{"formula": "CdAu5Ag2", "sg": "Immm", "xc": "r2SCAN+SOC", "remark": "doubtful: it includes the strain energy of another functional's geometry", "Au3Ag–Cd3Ag mixing energy (Cmmm endmembers as reference) [meV atom⁻¹]": -68.08}
{"formula": "Y3ScO6", "sg": "R-3, #148", "case": "under uniaxial strain of +1% in the [11-20] direction", "xc": "GGA-PBEsol", "cell volume per atom [Å³ per atom]": 14}
{"formula": "Ag2ICl", "sg": "P4/mmm", "xc": "r2SCAN+D3(BJ)", "cell volume per atom [Å³ per atom]": 25}
{"formula": "NiZrF6", "sg": "Fm-3m", "xc": "AM05+U", "magnetization M [Bohr magnetons per atom]": 0.2}